Calculated properties

We ran HSE06 ΔSCF on r2SCAN+rVV10 geometries on a surface Zr atom (bonded to 6 O, and to O of the adsorbate; 1.3 Å below the adsorbate-free surface's top heavy atom) beside intact adsorbed AlMe2(OiPr) on ZrO₂(-111) (monoclinic, clean surface) (coverage 0.75 per nm²) (remark: its lab check passed, but had no case like this; its calibration, in a metal, may not carry over; less sure for a transition metal in a compound) and found that its Zr 3d5/2 binding energy (referenced to the vacuum level of the adsorbate-free surface, calibrated to one measured line) is 186.85 eV.